Simulation summary

Formula & System & Theory & Remark & Energy relative to the polar phase [meV per 5-atom cell] \\
\hline
monolayer of Ga2SeTe2 adopting the α-In2Se3 structure, layer sequence Te–Ga–Te–Ga–Se from top to bottom & reversed form, fourfold metal above, in the cell of the polar form with fourfold metal below & r2SCAN & not checked against measurements; the gap closes away from the polar form, so it's sensitive to the k-mesh; the polar form is unstable & 25.60 \\